DFT results

reaction AlH(CH3)2* → AlH(CH3)* + CH3* on Al-terminated θ-CuAl2(001) precovered with 1.1 iPr-amd per nm², 1.83 nm² cell, iPr-amd: N,N'-diisopropylacetamidinate by harmonic transition-state theory on optB88-vdW//rev-vdW-DF2 (remark: the same calculation in rev-vdW-DF2 missed its lab check on clean surfaces' barriers) -> log10 k_f(200 °C) in s⁻¹ 8.4, log10 k_f(300 °C) in s⁻¹ 8.8, log10 k_f(400 °C) in s⁻¹ 9.2, log10 of the site-normalized backward rate constant in s⁻¹ at unit coverages, 300 °C 8.1, log10 of the reactive sticking coefficient at 300 °C, neglecting site blocking by the layer 0.0